Computed values

Compound & Space group & Theory & Formation enthalpy [eV/atom] \\
\hline
trigonal ordered Si$_{0.25}$Ge$_{0.75}$ & P3m1 & DFT (r2SCAN) & 0.03 \\